DFT results

At the PET-OMat-S+D3(BJ) (machine-learned potential) level, ordered AlSe0.5S0.5 in P-6m2 (-1.6% biaxial strain parallel to (0001)) shows a lowest optical phonon frequency at Γ (imaginary shown as negative) of 25.41 cm⁻¹. According to CHGNet 0.3.0 (machine-learned potential), CoAl3 in Pm-3m (-1.5% uniaxial deformation along [111]) has a lowest optical phonon frequency at Γ (imaginary shown as negative) of -55.71 cm⁻¹. According to PBEsol+U+D3(BJ)-ATM, ordered Hf0.5Ti0.5S2 in P21/m has a lowest optical phonon frequency at Γ (imaginary shown as negative) of 57.07 cm⁻¹. At the PBEsol level, a freestanding sheet of ordered GaTe0.5Se0.5 (+2% equibiaxial in-plane strain) shows a lowest optical phonon frequency at Γ (imaginary shown as negative) of 47.81 cm⁻¹. At the r2SCAN level, Pb2ZrTiO6 in Pmm2 (-1% biaxial strain parallel to (001)) shows a lowest optical phonon frequency at Γ (imaginary shown as negative) of 47.61 cm⁻¹. According to PBEsol, HfZrO4 in P-4m2 (+3% uniaxial strain along [110], other dimensions held) has a lowest optical phonon frequency at Γ (imaginary shown as negative) of 27.85 cm⁻¹ and an orientationally averaged electronic relative permittivity ε_r,∞ of 5.377. At the PET-OMat-S+D3(BJ) (machine-learned potential) level, Sc2Al3B3N8 in Pm shows a lowest optical phonon frequency at Γ (imaginary shown as negative) of -307.1 cm⁻¹. At the PBEsol level, SrAlP in P4/nmm shows a lowest optical phonon frequency at Γ (imaginary shown as negative) of -46.13 cm⁻¹. According to MACE-MPA-0 (machine-learned potential), TaVN2 in Cm (remark: doubtful: it relaxed to a cell whose proportions differ from the given one's by over 8%) has a lowest optical phonon frequency at Γ (imaginary shown as negative) of 43.88 cm⁻¹. At the PBE level, ordered Ge0.5Si0.5C in P-4m2 (-0.75% biaxial strain parallel to (001)) shows a lowest optical phonon frequency at Γ (imaginary shown as negative) of 281.8 cm⁻¹ and an orientationally averaged electronic relative permittivity ε_r,∞ of 7.520. At the PBEsol level, AlCu in R-3m (+2.4% uniaxial deformation along [0001]) shows a lowest optical phonon frequency at Γ (imaginary shown as negative) of 161.2 cm⁻¹. At the rev-vdW-DF2 level, ordered Hg0.5Zn0.5Te in R3m (+2% biaxial strain parallel to (0001)) shows a lowest optical phonon frequency at Γ (imaginary shown as negative) of 28.38 cm⁻¹. According to PET-OMAD-S (machine-learned potential), SnPbGe2 in Pmm2 (-1.6% biaxial strain in the (100) plane) has a lowest optical phonon frequency at Γ (imaginary shown as negative) of 32.01 cm⁻¹. As measured, unstrained PbTiO3 (P4mm) has an electronic permittivity of 6.25. As measured, unstrained PbTiO3 (tetragonal, P4mm) has a refractive index of 2.75 (at 589 nm). At the PBEsol level, PbTiO3 in R3m (on the lattice of BaTiO3) shows a lowest optical phonon frequency at Γ (imaginary shown as negative) of 51.72 cm⁻¹, an orientationally averaged electronic relative permittivity ε_r,∞ of 7.318, an orientationally averaged refractive index in the long-wavelength limit of 2.705 and a linear birefringence (e-ray index minus o-ray index) of -0.216. At the PET-OMat-S (machine-learned potential) level, ordered W0.5Mo0.5 in Cmme shows a lowest optical phonon frequency at Γ (imaginary shown as negative) of 100.1 cm⁻¹. According to MACE-MPA-0 (machine-learned potential), B2NP in P3m1 has a lowest optical phonon frequency at Γ (imaginary shown as negative) of 270.1 cm⁻¹. According to r2SCAN, ScLuBiAlO6 in R3 has a lowest optical phonon frequency at Γ (imaginary shown as negative) of 110.3 cm⁻¹. At the PBE level, InBN2 in R3m shows a lowest optical phonon frequency at Γ (imaginary shown as negative) of -50.44 cm⁻¹. At the PBE level, MgZnO2 in P-4m2 (+1% biaxial strain in the (001) plane) shows a lowest optical phonon frequency at Γ (imaginary shown as negative) of 186.1 cm⁻¹ and an orientationally averaged electronic relative permittivity ε_r,∞ of 3.780. At the PET-OMAD-S (machine-learned potential) level, alpha-Zr (+0.5% uniaxial deformation along [0001]) shows a lowest optical phonon frequency at Γ (imaginary shown as negative) of 66.41 cm⁻¹. At the MACE-MPA-0 (machine-learned potential) level, PbTi2HfO6 in P4/mmm shows a lowest optical phonon frequency at Γ (imaginary shown as negative) of -224.2 cm⁻¹. According to EAM (force field), PtAu in P4/mmm (+0.5% biaxial strain in the (110) plane) has a lowest optical phonon frequency at Γ (imaginary shown as negative) of 97.55 cm⁻¹. According to MACE-MPA-0 (machine-learned potential), Mo4InS8 in F-43m has a lowest optical phonon frequency at Γ (imaginary shown as negative) of 87.31 cm⁻¹. According to optB88-vdW, ordered PTe0.5Se0.5 in R-3m has a lowest optical phonon frequency at Γ (imaginary shown as negative) of 109.6 cm⁻¹.